Compound	Symmetry	System	Functional	Remark	Result	experimental value
marcasite-type RuP2	-	Co_Ru center, sublattice concentration 1/8	r²SCAN+rVV10	-	net spin magnetic moment per cell 1 μB; largest atomic spin magnetic moment 0.776 μB	-
rhombohedral BN	-	sheet, layer count 4	LDA	-	cleavage energy 0.2 J/m^2	-
(11-20) ordered Cd0.5Hg0.5Te surface	R3m, no. 160	7.1 Å slab	PBE	-	average distance from each atom to its closest neighbor 2.814 Å; slab thickness between the outermost nuclei 5.081 Å; minimum distance between any two atoms 2.797 Å	-
CdTeMoO6	P-421m, no. 113	sheet, layer count 2	PBE+D3(BJ)	-	cleavage energy 0.5 J/m^2	-
ZrTi3O8	Cm	neutral Ti vacancy (site 2 of 3), 36-atom cell	PBEsol	-	mean outward NN displacement Δr around the defect 0.137 Å; largest atomic shift in the host crystal 0.582 Å	-
WP2	C2/m, no. 12	-	PBEsol	-	mean density of states in a window of roughly ±0.2 eV centred on E_F 0.270 states/eV per atom	-
AlSb	-	(110) film, about 9 Å thick	PBE	-	VBM depth below vacuum 4.9 eV	-
1T-SnSSe	-	P_S center, sublattice concentration 1/9	PBE+D3(BJ)	-	substitution energy E_sub 1.8 eV	-
ZrTiSi4	Amm2	(010) surface, 3.6 Å film	PBEsol	-	mean density of states in a window of roughly ±0.2 eV centred on E_F 0.998 states/eV per atom	-
Ti2WNbO8	Pm, no. 6	V_O^{0} center (site 3 of 8), 24-site supercell	LDA	-	mean density of states in a window of roughly ±0.4 eV centred on E_F 0.487 states/eV per atom	-
ZrO2	Pca21	(100) surface, 5.3 Å film	PBE	doubtful: the cells may differ in a second way, such as a distortion that only some of them made, so their differences needn't come from the stated change	surface energy σ 1.0 J/m^2	ZrO2 (monoclinic, P21/c): mean surface energy = 1.9 J/m² (surface enthalpy, derived from experimental data)
(010) ordered PbS0.8Se0.2 surface	Immm, no. 71	8.9 Å slab	PBEsol	-	VBM depth below vacuum 4.4 eV	-
SnSi5	P3m1, no. 156	In_Sn center, sublattice concentration 1/4	PBEsol	-	substitution energy E_sub 0.4 eV	-
Sn2TiS4Se2	C2/m, no. 12	sheet, layer count 2	PBE+D3(BJ)	-	VBM depth below vacuum 5.8 eV	-
TaAs2	C2/m, no. 12	-	PBEsol	-	formation energy -0.5 eV/atom	-
tetragonal LaOBiS2	-	sheet, 1 monolayer	PBE+D3(BJ)	-	VBM depth below vacuum 5.2 eV	-